Q: What does DFT-LDA give for hexagonal ZrS2 (P6_3/mmc) (remark: doubtful: it includes the strain energy of another functional's geometry)?
A: The ΔE relative to Fm-3m is -43.86 meV atom⁻¹.

Task: estimate the DFT (PBEsol) result for orthorhombic BaSrZr2O6 (Amm2).
Answer: ΔE relative to Fm-3m -3.12 meV atom⁻¹

Task: estimate the DFT (r2SCAN) result for tetragonal K2SnCl6.
Answer: ΔE relative to Fm-3m -4.60 meV atom⁻¹